{"formula": "GaAlPSb", "sg": "#160", "case": "+2% biaxial strain parallel to (0001), zero out-of-plane strain", "xc": "MACE-MPA-0 (machine-learned potential)", "lowest optical phonon frequency at Γ (imaginary shown as negative) [cm^-1]": 70.83}